Calculated properties

Task: estimate the r²SCAN+rVV10 result for Hg1 O3 V1 [P-1].
Answer: stiffness coefficient c24 -1.2 GPa, stiffness coefficient c25 -8.8 GPa, stiffness coefficient c26 9.9 GPa, stiffness coefficient c34 -3.8 GPa, stiffness coefficient c35 -7.8 GPa and stiffness coefficient c36 9.0 GPa

Q: What does r²SCAN+rVV10 give for InSn4Te5 [Immm]?
A: The stiffness coefficient c11 is 74.2 GPa, the stiffness coefficient c12 is 11.5 GPa, the stiffness coefficient c13 is 48.3 GPa, the stiffness coefficient c22 is 125 GPa, the stiffness coefficient c23 is 11.0 GPa and the stiffness coefficient c33 is 75.3 GPa.

Q: What does r2SCAN meta-GGA give for SnWO4 [P21/c]?
A: The stiffness coefficient c44 is 29.7 GPa, the stiffness coefficient c55 is 18.3 GPa, the stiffness coefficient c66 is 35.7 GPa, the stiffness coefficient c15 is 6.5 GPa, the stiffness coefficient c25 is 8.1 GPa and the stiffness coefficient c35 is -0.7 GPa.

Q: What does r2SCAN meta-GGA give for Ag1 F6 Rh1 [P-1]?
A: The stiffness coefficient c45 is -0.5 GPa, the stiffness coefficient c46 is -6.0 GPa and the stiffness coefficient c56 is -11.6 GPa.